DFT results

Crystal, Symmetry, Functional, Computed VBM–CBM gap [eV]
MgPt3O6, Cmmm, DFT-HSE06, 1.33
Hf2TiPd4Sb4, Pm, DFT-HSE06, 0.00